Simulation summary

With DFT-r2SCAN, we obtain for IrTaTi4 [#12] a magnitude of C_Q(Ir) of 134 MHz and an Ir NQR frequency ν_NQR (highest line) of 70.5 MHz.

With DFT-r2SCAN, we obtain for K2Np2O7Tl [#9] a formation energy per atom of -2.63 eV/atom.

With r2SCAN+U, we obtain for EuCoO3 [Pnma] an average atomic basin volume of europium from Bader analysis of 14.1 Å^3, an average atomic basin volume of cobalt from Bader analysis of 7.0 Å^3 and an average atomic basin volume of oxygen from Bader analysis of 10.6 Å^3.

With DFT-r2SCAN, we obtain for Ge2HoNi2 [#139] an energy of the lowest-lying plasmon of 16.32 eV.

With r2SCAN+rVV10, we obtain for Br8ClPa2 [#12] a local magnetic moment on Pa of 0.50 μ_B.

With DFT-r2SCAN, we obtain for AuBa2Pd6Si [#12] a magnitude of C_Q(Au) of 493 MHz and an Au NQR frequency ν_NQR (highest line) of 249 MHz.

Calculations on a substitutional nitrogen impurity at the oxygen site (NO) in O12WY6 [#148] (site 18f at 0.04 0.18 0.89, in the growth that favours it most) with r2SCAN with HSE06 band edges yield a defect formation energy at the valence band maximum (q = 0) of 2.68 eV.

With DFT-r2SCAN, we obtain for AgGeP3Si [#8] a single-axis rms displacement u_rms (Ag, 298 K) of 0.118 angstrom, a single-axis rms displacement u_rms (Ge, 298 K) of 0.085 angstrom, a single-axis rms displacement u_rms (Si, 298 K) of 0.084 angstrom and a single-axis rms displacement u_rms (P, 298 K) of 0.089 angstrom.

With HSE06 + spin-orbit coupling, we obtain for mobile holes (h⁺) in petedunnite (CaO6Si2Zn) [#15] a thermopower at 600 K for a doping level of 1e+18 cm⁻³ of 749 uV/K, a thermopower at 600 K for a doping level of 1e+19 cm⁻³ of 551 uV/K, a thermopower at 600 K for a doping level of 1e+20 cm⁻³ of 353 uV/K and a thermopower at 600 K for a doping level of 1e+21 cm⁻³ of 164 uV/K.

Calculations on Mn on Ga's site in CuPt-ordered GaAlAs2 [R3m] (in the growth that favours it most) with r2SCAN with HSE06 band edges (remark: further charges may be stable) yield a defect formation enthalpy with the Fermi energy at midgap of 0.69 eV.

With DFT-r2SCAN, we obtain for Al4IrNi2Ru [#166] a shear modulus of 67.7 GPa, a tensile modulus of 182 GPa, a ν of 0.35 and a universal anisotropy index A^U of 3.6.

With DFT-r2SCAN, we obtain for Li2PaSe4Sn [#10] a 4p orbital population per Se atom (occupied states) of 4.7 and a centre of gravity of the occupied Se 4p states with respect to the top of the valence band of -3.11 eV.

With r2SCAN with HSE06 band edges, we obtain for a tin vacancy (VSn) in Hf3O12SnSr4 [#2] a charge-state transition level (3+/4+) referenced to the VBM of 1.29 eV and a charge-state transition level (3+/4+) under the CBM of 4.63 eV.

With DFT-r2SCAN, we obtain for Ba2O6TaYb [#148] a density-of-states mass of conduction electrons of 6.7 m_0, a conduction-band effective DOS at 300 K of 4.4e+20 cm⁻³, a gap to the next-higher conduction band in the same spin channel of 2.73 eV, an opposite-spin CB edge relative to the overall CB minimum of 2.61 eV, a hole eff. mass of 3.8 m_0 and a m_dh* of 3.8 m_0.

With r2SCAN+rVV10, we obtain for Sn4S5 [I4/m] a single-axis rms displacement u_rms (Sn, 0 K) of 0.043 angstrom and a single-axis rms displacement u_rms (S, 0 K) of 0.061 angstrom.

Calculations on a substitutional manganese impurity at the calcium site (MnCa) in beta-dicalcium silicate [#14] (site 4e at 0.02 0.0 0.3) with r2SCAN with HSE06 band edges (remark: further charges may be stable) yield a classical energy barrier to non-radiative electron capture by the defect in charge state +1 of 0.56 eV.

Calculations on a zinc-on-tellurium antisite (ZnTe) in MoO7TeZn2 [#4] (in the growth that favours it most) with r2SCAN with HSE06 band edges yield a defect formation energy at the valence band maximum (q = +3) of -0.38 eV and a defect formation energy at the valence band maximum (q = +1) of 1.92 eV.

With HSE06 + spin-orbit coupling, we obtain for AgRhS2 [#11] an undoped Seebeck coefficient at 900 K in the density-of-states scattering model of -899 uV/K.

Calculations on K2N2F [C2/m] with DFT-r2SCAN yield an energy above the convex hull of 34 meV per atom, a crystal binding energy relative to isolated atoms of 3.70 eV/atom and a ρ_calc of 2.23 g/cc.

Calculations on CuIrTi2 [#123] with DFT-r2SCAN yield an electric field gradient V_zz at Ir of 5.93 ×10²¹ V/m² and an Ir quadrupolar asymmetry parameter η_Q of 0.00.

Calculations on a boron vacancy (VB) in silver orthoborate (Ag3BO3) [#167] with DFT-HSE06 (remark: further charges may be stable) yield a charge-state transition level (0/+) referenced to the VBM of 1.24 eV and a donor ionization energy (0/+) of 0.97 eV.

With r2SCAN+rVV10, we obtain for AlAuLa2Se5 [#36] an electric field gradient V_zz at Au of 36.2 ×10²¹ V/m², an Au quadrupolar asymmetry parameter η_Q of 0.31, a magnitude of C_Q(Au) of 479 MHz and an Au NQR frequency ν_NQR (highest line) of 243 MHz.

Calculations on CdSnSbP [Cc] with r2SCAN+rVV10 yield a single-axis rms displacement u_rms (Cd, 0 K) of 0.047 angstrom, a single-axis rms displacement u_rms (Sn, 0 K) of 0.040 angstrom, a single-axis rms displacement u_rms (Sb, 0 K) of 0.041 angstrom and a single-axis rms displacement u_rms (P, 0 K) of 0.051 angstrom.

With DFT-r2SCAN, we obtain for the 197Au Mössbauer spectrum of AuP [Imma] an Au Mössbauer ΔE_Q of -6.33 mm/s, an electric field gradient V_zz at Au of -59.6 ×10²¹ V/m² and an Au quadrupolar asymmetry parameter η_Q of 0.09.

Calculations on AlIrZr [#62] with DFT-r2SCAN yield an electric field gradient V_zz at Ir of 27.9 ×10²¹ V/m² and an Ir quadrupolar asymmetry parameter η_Q of 0.78.

Calculations on Hf3AuIn2 [P4/mmm] with DFT-r2SCAN yield an electric field gradient V_zz at Au of -22.1 ×10²¹ V/m², an Au quadrupolar asymmetry parameter η_Q of 0.00, a magnitude of C_Q(Au) of 292 MHz and an Au NQR frequency ν_NQR (highest line) of 146 MHz.

Calculations on P on Ge's site next to Y on Ge's site in α-quartz GeO2 [P3121] with DFT-HSE06 (remark: the host may rearrange around P_Ge–Y_Ge(+2); Y_Ge can rearrange into a lower defect; the host may rearrange around Y_Ge(+1)) yield a binding energy of the complex (positive = bound) for P(Ge)• + Y(Ge)• -> (P(Ge)-Y(Ge))•• of 0.31 eV.

With r2SCAN + spin-orbit coupling, we obtain for F4MnSr [#36] an orbital magnetic moment of manganese with spins along [1 −0.30 0] of 0.002 μ_B and an orbital contribution to the Mn magnetic moment with spins oriented along the c axis of 0.002 μ_B.

With r2SCAN with HSE06 band edges, we obtain for the germanium self-interstitial (Ge(i)) in beta-germanium nitride [#176] (in equilibrium with the phases into which the crystal would decompose) (remark: further charges may be stable) a defect formation energy at the valence band maximum (q = +4) of 0.13 eV and a defect formation energy at the valence band maximum (q = +3) of -0.40 eV.

With r2SCAN with HSE06 band edges, we obtain for a substitutional iron impurity at the gallium site (FeGa) in GaInN2 [#122] a charge-state transition level (2+/3+) referenced to the VBM of 0.14 eV.

With r2SCAN + spin-orbit coupling, we obtain for MgFeIr4Ga2 [P4/mmm] an orbital contribution to the Fe magnetic moment with spins oriented along the c axis of 0.085 μ_B, an orbital contribution to the Ir magnetic moment with spins oriented along the c axis of 0.026 μ_B, an orbital moment per Fe atom (M ∥ a) of 0.095 μ_B and an orbital moment per Ir atom (M ∥ a) of 0.024 μ_B.

Calculations on FeMgY2 [#123] with DFT-r2SCAN yield a spin polarisation at the Fermi level of -6 %.